Formula & Symmetry & Case & Theory & Remark & Result \\
\hline
wurtzite GaN & P63mc & iron–arsenic defect pair (Fe_{Ga}–As_{N}), in its lowest form at each charge & DD-r2SCAN & not checked against measurements & relaxation volume (charge 0) 17.3 Å³; slope of the formation energy with tensile biaxial strain in the (001) plane (charge 0) -370 meV/%; slope of the formation energy with tensile strain under uniaxial stress along [100] (charge 0) -125 meV/% \\
aqueous Si-Ge scission with NH2O⁻ as the etching species (SiH(GeH3)(OH)-GeH3 cluster for SiGe) & - & 3 further explicit waters, etchant at 1 mol/L, associative path & LC-ωPBE-D3(BJ)/SMD//B3LYP-D4 & this method missed its lab check; ωB97M-V's barriers for Ge and SiGe are far above those from measured etch rates & Gibbs energy barrier at 25 °C (largest rise from the reactants or any minimum reached first) 40.3 kJ/mol; log10 of the Eyring rate per bond in s⁻¹ (25 °C, 1 mol/L of etchant) 5.7 \\
m-Hf0.5Zr0.5O2 (-111) slab in vacuum (P21/c, 6 cation layers) & - & Hf and Zr in alternate planes, bare, doped with 2 Lu for Hf and 1 O vacancy per 44 Å² cell, dopants in the middle layers & LDA on r2SCAN+rVV10 geometries & not checked against measurements & solution energy (taking up bixbyite Lu2O3 and giving off monoclinic HfO2) 0.706 eV per Lu; magnitude of the change on doping in the vacuum-level step 0.00 eV \\
amorphous mixed oxide of indium, gallium and zinc in the atomic proportions 1:4:1 & - & Ga atom (with a share of the trapped electrons; neighbours O at 1.88, 1.89 and 2.01 Å; nearest metal Ga at 2.43 Å; 1.48 Å from the defect) at an O vacancy (charge 0; the missing O was bonded to 3 Ga; nearest metals Ga at 1.5 Å, Ga at 1.6 Å, Ga at 2.6 Å, Ga at 3.5 Å and Zn at 3.5 Å) & r2SCAN & a learned potential made the glass & gain of s electrons in the atom's sphere (relative to the same atom without the defect) 0.11 \\
wurtzite BeO & - & diffusion of oxygen-site chlorine via oxygen vacancies, path: the lowest for long-range travel within one plane, charge +1 & r2SCAN & a rival form or path lies close; not checked against measurements & migration volume (positive if pressure raises the barrier) 4.7 Å³; slope of the migration barrier with tensile biaxial strain in the (001) plane -128 meV/%; slope of the migration barrier with tensile strain under uniaxial stress along [100] (minimum over orientations) -101 meV/%; slope of the migration barrier with tensile strain under uniaxial stress along [100] (maximum over orientations) 17 meV/% \\
formation of [CeF5(H2O)]²⁻ and 2 H2O from [CeF4(H2O)3]⁻ and F⁻ in water & - & - & PBE0-D3(BJ)/SMD//B3LYP-D4 with 12 explicit outer waters & the same calculation in ωB97M-V/SMD missed its lab check; the method's mean absolute error on like measurements is 3.3 log units & log10 of the binding constant at 25 °C -1.3 \\
isolated slab with 8 metal-atom layers built from bulk ferroelectric Pca21 Hf0.5Zr0.5O2 in the (011) orientation & - & polar axis c, Hf and Zr in alternate planes, with 1 × (NH2⁻ added on the positive face and H⁺ added on the negative face) per 37 Å² cell & HSE06 on r2SCAN+rVV10 geometries & not checked against measurements; the bare film is only metastable & energy change from the bare film (per pair of charges put on the faces, taking up NH3, negative if favorable) -1.957 eV \\
antimony-doped cubic SrTiO3 (space group Pm-3m), 3.7% Ti-site substitution, 6.2×10²⁰ cm⁻³ & - & periodic array of neutral dopants, at the undoped r2SCAN lattice, no spin-orbit coupling & r2SCAN & the same calculation in HSE06 missed its lab check; forms that distort the whole host were lower & optical effective mass (undoped host with as many electrons in rigid bands) 0.714 m_e; unscreened plasma energy (undoped host with as many electrons in rigid bands) 1.10 eV \\